First-principles data

1. Mg3Pd3AgZn2 (P-62m): r2SCAN Pd 4d partial density of states at the Fermi level per eV per Pd atom 0.16, Ag 4d partial density of states at the Fermi level per eV per Ag atom 0.042, Zn 3d partial density of states at the Fermi level per eV per Zn atom 0.005
2. Ba2LaYSe4 (P2/m): r2SCAN+rVV10 Ba 5d partial density of states at the Fermi level per eV per Ba atom 0.53, La 5d partial density of states at the Fermi level per eV per La atom 0.84, La 4f partial density of states at the Fermi level per eV per La atom 0.14, Y 4d partial density of states at the Fermi level per eV per Y atom 0.79, Se 4p partial density of states at the Fermi level per eV per Se atom 0.052
3. Ba8PdAs2 (C2/m): r2SCAN Ba 5d partial density of states at the Fermi level per eV per Ba atom 0.70, Pd 4d partial density of states at the Fermi level per eV per Pd atom 0.041, As 4s partial density of states at the Fermi level per eV per As atom 0.016, As 4p partial density of states at the Fermi level per eV per As atom 0.19
4. V2Al3 (P4/m): r2SCAN V 3d partial density of states at the Fermi level per eV per V atom 1.31, Al 3p partial density of states at the Fermi level per eV per Al atom 0.13
5. Ba3Ag3Sn (C2/m): r2SCAN Ba 5d partial density of states at the Fermi level per eV per Ba atom 0.59, Ag 4d partial density of states at the Fermi level per eV per Ag atom 0.027, Sn 5s partial density of states at the Fermi level per eV per Sn atom 0.022, Sn 5p partial density of states at the Fermi level per eV per Sn atom 0.60
6. Sr3Ir2In2 (Pbcm): r2SCAN Sr 4d partial density of states at the Fermi level per eV per Sr atom 0.23, Ir 5d partial density of states at the Fermi level per eV per Ir atom 0.33, In 5s partial density of states at the Fermi level per eV per In atom 0.028, In 5p partial density of states at the Fermi level per eV per In atom 0.51
7. CdBi2 (C2/m): r2SCAN+rVV10 Cd 4d partial density of states at the Fermi level per eV per Cd atom 0.009, Bi 6s partial density of states at the Fermi level per eV per Bi atom 0.030, Bi 6p partial density of states at the Fermi level per eV per Bi atom 0.55
8. Ca2RuGe2 (C2/m): r2SCAN Ca 3d partial density of states at the Fermi level per eV per Ca atom 0.34, Ru 4d partial density of states at the Fermi level per eV per Ru atom 0.96, Ge 4s partial density of states at the Fermi level per eV per Ge atom 0.025, Ge 4p partial density of states at the Fermi level per eV per Ge atom 0.39
9. TaPdPt (Ama2): r2SCAN Ta 5d partial density of states at the Fermi level per eV per Ta atom 0.61, Pd 4d partial density of states at the Fermi level per eV per Pd atom 0.11, Pt 5d partial density of states at the Fermi level per eV per Pt atom 0.14
10. Sr2Pd4AsP3 (P-4m2): r2SCAN Sr 4d partial density of states at the Fermi level per eV per Sr atom 0.33, Pd 4d partial density of states at the Fermi level per eV per Pd atom 0.38, As 4s partial density of states at the Fermi level per eV per As atom 0.044, As 4p partial density of states at the Fermi level per eV per As atom 0.47, P 3p partial density of states at the Fermi level per eV per P atom 0.54
11. Zr2AlSn (P21/m): r2SCAN Zr 4d partial density of states at the Fermi level per eV per Zr atom 0.79, Al 3p partial density of states at the Fermi level per eV per Al atom 0.095, Sn 5s partial density of states at the Fermi level per eV per Sn atom 0.004, Sn 5p partial density of states at the Fermi level per eV per Sn atom 0.075
12. BiRh2Te3 (P-3m1): r2SCAN+rVV10 Bi 6s partial density of states at the Fermi level per eV per Bi atom 0.013, Bi 6p partial density of states at the Fermi level per eV per Bi atom 0.30, Rh 4d partial density of states at the Fermi level per eV per Rh atom 0.18, Te 5s partial density of states at the Fermi level per eV per Te atom 0.011, Te 5p partial density of states at the Fermi level per eV per Te atom 0.13